Computed values

[r2SCAN, Reuss's bound at 300 K] NaSrBi [P-62m]: bulk modulus (Reuss bound) at room temperature calculated with r²SCAN = 26.3 GPa